Formula  Space group  Case  Functional  Remark  Surface energy [J/m²]
Sr6PtBi2  P-62m  (10-10) surface, 15.2 Å film  GGA-PBEsol  -  0.48
Heusler NbNi2Ga(110)  -  6.3 Å slab  MS1  doubtful: it includes the strain energy of another functional's geometry  2.07
TaPd(110)  P4/mmm  3.9 Å slab  MACE-MPA-0 (machine-learned potential)  -  2.28
Sr3Al2Sn4  C2/m  (010) surface, 9.1 Å film  GGA-PBEsol  -  0.76
Y4Ir2Pd(0001)  R-3m  15.6 Å slab  rMS-RPBEl  doubtful: it includes the strain energy of another functional's geometry  0.88
Zn6Se5Te(10-10)  P31m  6.0 Å slab  GGA-PBEsol  -  0.38
Ru2CuAl3  P4/nmm  (100) surface, 10.6 Å film  HSE06  doubtful: it includes the strain energy of another functional's geometry  1.99
Ba5Sr4Mg(101)  P4/mmm  12.9 Å slab  BEEF-vdW  doubtful: it includes the strain energy of another functional's geometry  0.43
Pd7GaAs2(100)  I4/mmm  3.9 Å slab  r2SCAN+SOC  doubtful: it includes the strain energy of another functional's geometry  1.16
Pb4SSe2Te(11-20)  R3m  8.7 Å slab  GGA-PBEsol  -  0.34
Ba2MgF6(10-10)  P-3m1  14.9 Å slab  HSE06  -  0.60
ZrCuSi(001)  Pnma  14.4 Å slab  GGA-PBEsol  -  2.52
Cd3Zn2S5(100)  C2  4.5 Å slab  PET-OMat-S+D3(BJ) (machine-learned potential)  -  0.83
K2TlPO4  Imm2  (100) surface, 11.3 Å film  GGA-PBEsol  -  0.31
Nb2Ti3C5(100)  C2/m  4.4 Å slab  PET-OMAD-S (machine-learned potential)  -  4.08
Be2Hf  P6/mmm  (11-20) surface, 7.5 Å film  r2SCAN+SOC  doubtful: it includes the strain energy of another functional's geometry  2.74